At the transition-state theory on HSE06-D3(BJ)//r2SCAN+rVV10 level, the reaction C3H9OSi* + H* → C3H10OSi at a full inhibitor layer of (diethylamino)trimethylsilane (bound by SiMe3(NEt2) + H* → SiC3H9* + C4H11N; 2.8 per nm²) on amorphous SiO2 with 4.1 OH per nm² (1.45 nm² cell) (remark: r2SCAN+rVV10 missed its lab check on layers' densities and losses; a lower path may exist; an unconfirmed saddle; one patch of a glass that a learned potential made; the loss may only thin the layer; the slab has a lower form; with estimated vibrations) shows a log10 of the net rate per site in s⁻¹, ignoring competing reactions (150 °C) of -7.2, a log10 of the net rate per site in s⁻¹, ignoring competing reactions (250 °C) of -2.5, a log10 of the net rate per site in s⁻¹, ignoring competing reactions (350 °C) of 0.2 and a log10 of the net rate per site in s⁻¹, ignoring competing reactions (450 °C) of 2.1.

At the transition-state theory on rev-vdW-DF2//r2SCAN+rVV10 level, the reaction O-[C3H9Si]* + Mo(MeCp)(CO)2(NO) → O-Mo(CO)2(NO)* + [C3H9Si]MeCp (Mo(MeCp)(CO)2(NO) = dicarbonyl(methylcyclopentadienyl)(nitrosyl)molybdenum) at a full inhibitor layer of (dimethylamino)trimethylsilane (bound by SiMe3(NMe2) + H* → SiC3H9* + C2H7N; 2.7 per nm²) on amorphous Al2O3 with 7.2 OH per nm² (1.11 nm² cell, gas at 10 Pa) (remark: not checked against measurements; one patch of a glass that a learned potential made; the slab has a lower form; with estimated vibrations) shows a log10 of the net rate per site in s⁻¹, ignoring competing reactions (150 °C) of -35.7, a log10 of the net rate per site in s⁻¹, ignoring competing reactions (250 °C) of -29.4 and a log10 of the net rate per site in s⁻¹, ignoring competing reactions (350 °C) of -25.1.

At the transition-state theory on r2SCAN+rVV10 level, the reaction Mo(cht)(CO)3 → Mo(cht)(CO)2* + CO (Mo(cht)(CO)3 = tricarbonyl(cycloheptatriene)molybdenum) at a full inhibitor layer of acetylacetone (enol) (bound by Hacac + NH2* → C5H7O2* + NH3; 3.4 per nm²), less one molecule per cell, on a-Si3N4 with 4.3 NH2/nm² and 4.3 NH/nm² (surface cell area 1.16 nm², p = 10 Pa) (remark: not checked against measurements; from a constrained structure, not a true saddle; its edge-sharing tetrahedra may be unusually reactive; one patch of a glass that a learned potential made; the separated products may be too high; the slab has a lower form; with estimated vibrations) shows a log10 of the net rate per site in s⁻¹, ignoring competing reactions (150 °C) of -29.3, a log10 of the net rate per site in s⁻¹, ignoring competing reactions (250 °C) of -24.1 and a log10 of the net rate per site in s⁻¹, ignoring competing reactions (350 °C) of -20.5.

At the transition-state theory on optB88-vdW//r2SCAN+rVV10 level, the reaction [C5H9O2]* + Hf(NMe2)4 → NMe2* + [C5H9O2]Hf(NMe2)3* (Hf(NMe2)4 = tetrakis(dimethylamido)hafnium) at a full inhibitor layer of pivalic acid (bound by tBuCOOH → C5H9O2* + ½ H2; 3.8 per nm²) on Ru (0001), bare (surface cell area 1.57 nm², p = 10 Pa) (remark: not checked against measurements; a chelated product may be lower; a product has no bond to the surface, and might desorb; with estimated vibrations) shows a log10 of the net rate per site in s⁻¹, ignoring competing reactions (150 °C) of -25.3, a log10 of the net rate per site in s⁻¹, ignoring competing reactions (250 °C) of -21.8 and a log10 of the net rate per site in s⁻¹, ignoring competing reactions (350 °C) of -19.3.